First-principles data

compound; space group; system; method; remark; result
Mg5ZnGeO8; Immm, #71; -; HSE06; doubtful: it includes the strain energy of another functional's geometry; excess enthalpy over a mechanical mixture of Fm-3m Mg6GeO8 and Fm-3m Zn6GeO8 -1.076 meV/atom
Yb5Si3; P63/mcm, #193; -; PET-OMat-S (machine-learned potential); without LO-TO splitting; highest Γ-point phonon frequency 297 cm⁻¹
BaEuFe2O5; P4/mmm, #123; point defect v_Fe[0], 36-atom cell, from the pure elements; r²SCAN; not the ground state; energy of formation 1.14 eV
Rh2Pt5 (001); C2/m, #12; 18.2 Å film; r²SCAN; -; "avg. NN distance r_NN 2.701 Å; separation of the film's two opposite outermost atomic planes 17.13 Å; shortest interatomic distance 2.645 Å"